First-principles data

* 4H-SiC (P63mc) with Cd on 6.25% of the C sites (3.0×10²¹ cm⁻³), periodic array of neutral dopants, site beside 4 Si (hexagonal), at the undoped r2SCAN lattice, site symmetry 3m, no spin-orbit coupling: TASK on r2SCAN geometries (remark: not checked against measurements; the structure may be peculiar to so small a cell; another form is close in energy, and other methods may prefer it) computed mean energy of the second-lowest impurity band in the gap (above the valence band edge) 2.35 eV, computed bottom of the second-lowest impurity band in the gap (above the valence band edge) 1.96 eV, computed top of the second-lowest impurity band in the gap (above the valence band edge) 2.59 eV, filling of the second-lowest impurity band in the gap 100 %, share on Cd of the second-lowest impurity band in the gap 30 %, share on Cd's neighbors of the second-lowest impurity band in the gap 27 %